formula & case & functional & remark & lower limit for the imaginary reaction-coordinate frequency of the activated complex [cm-1] \\
\hline
H-terminated Si(001)-(2×1) & reaction CH3(g) + H* → CH4(g) (abstraction by a radical) at a surface Ge atom next to Si, 2.36 nm² supercell & r2SCAN+rVV10 & so low a frequency is only rough & 124 \\